Computed values

| Compound | Symmetry | System | Method | Theoretical Eg [eV] | measured |
|---|---|---|---|---|---|
| CsCuC₂ | P4/mmm | - | r2SCAN+D3(BJ) | 1.80 | - |
| Mn4CoAl5 | P4/mmm | -0.5% biaxial strain in the (001) plane | WC | 0.00 | - |
| La₁₀Ag₈ZnPt | I4/mmm | - | r2SCAN+SOC | 0.00 | - |
| MgCu₇S₅Se₃ | P3m1 | - | r²SCAN | 0.00 | - |
| GaNCl | C2/m | - | r2SCAN0 | 4.76 | - |
| Ni₂PtAl₃ | P3m1 | -0.5% isotropic strain within the (101̄0) plane | HSE06 | 0.00 | - |
| TlSeO₂F | P2₁/m | lattice fixed to that of KSeO₂F | HSE06 | 3.48 | - |
| As2S2Se | R3m | -1% biaxial strain in the (0001) plane | rev-vdW-DF2 | 0.67 | unstrained As2S2Se (amorphous): optical gap = 1.79 eV (298 K, photon energy where absorption coefficient is about 8 cm-1, optical transmission) |
| HfTi₂Si₃ | P1̄ | - | MS-PBEl | 0.00 | - |
| Ti₂ReS₃Se₃ | Cm | lattice fixed to that of Hf₂ReS₃Se₃ | HSE06 | 0.00 | - |
| Fe₄NiAl₂ | R3̄m | at 2 GPa | GGA-PBEsol | 0.00 | - |
| K₃SiH₇ | P4/mbm | - | HSE06@PBE | 4.05 | - |
| BiO₂ | C2/c | +1% isotropic strain within the (001) plane | HSE06 | 2.20 | unstrained BiO2 (monoclinic, C2/c): optical gap = 2.0 eV (powder, UV-Vis diffuse reflectance) |
| LiAlO₂ | P6₃/mmc | at 4 GPa | HSE06 | 5.81 | - |
| LaAgOSe | P4/nmm | - | LDA | 1.18 | - |
| BaCuO2 | Cmmm | +1.6% uniaxial strain along [010], other dimensions held | WC | 0.00 | - |